crystal & case & method & result \\
\hline
first intermediate in the aqueous cleavage of the Ti-N bond of Ti(OH)3-NHTi(OH)3 (a cluster model of the oxidised surface of a nitride of Ti) by H2PO4⁻ & 3 further explicit waters, etchant at 1 mol/L, a path on which the metal first binds the new group; at this point: with the bond whole and a new group other than water on the metal & ωB97M-V/SMD//B3LYP-D4 & WBI of the Ti–N bond to the leaving group 0.56; intrinsic atomic orbital (IAO) charge on the Ti center 1.46 e; IAO charge q(N) of the leaving atom -0.92 e \\
the third intermediate in the aqueous cleavage of the Ti-N bond of Ti(OH)3-NHTi(OH)3 (a cluster model of the oxidised surface of a nitride of Ti) by HO2⁻ (keeping its O-O bond) & 3 further explicit waters, etchant at 1 mol/L, a path on which the metal first binds the new group; at this point: with the bond whole and a new group other than water on the metal & ωB97M-V/SMD//B3LYP-D4 & WBI of the Ti–N bond to the leaving group 0.46; intrinsic atomic orbital (IAO) charge on the Ti center 1.43 e; IAO charge q(N) of the leaving atom -0.94 e \\
second transition state in the aqueous cleavage of the Ti-N bond of Ti(NH2)3-NHTi(NH2)3 (a cluster model of a nitrogen-rich nitride of Ti) by HO2⁻ (keeping its O-O bond) & 3 further explicit waters, etchant at 1 mol/L, a path on which the metal first binds the new group; at this point: H transfer & ωB97M-V/SMD//B3LYP-D4 & WBI of the Ti–N bond to the leaving group 0.46; intrinsic atomic orbital (IAO) charge on the Ti center 1.28 e; IAO charge q(N) of the leaving atom -0.94 e \\
aqueous TiF3-NHTi(OH)3 & before any attack on the bond shown by the dash & ωB97M-V/SMD//B3LYP-D4 & WBI of the Ti–N bond to the leaving group 1.19; intrinsic atomic orbital (IAO) charge on the Ti center 1.63 e; IAO charge q(N) of the leaving atom -0.93 e; orbital energy of the HOMO -10.385 eV; energy of the lowest unoccupied molecular orbital (which may be diffuse) 0.105 eV \\